Calculated properties

Formula, System, Theory, Remark, "min. d(N–Ti), adsorbate N to surface Ti [Å]", Largest N-N bond length change upon adsorption [Å]
N₂ + bare TiN(111) (Ti-terminated) system, "molecular adsorbate, areal density 1.08 nm⁻²", r2SCAN+rVV10, the slab's magnetism is unchecked; the slab's magnetism is probably much exaggerated, 2.00, 0.260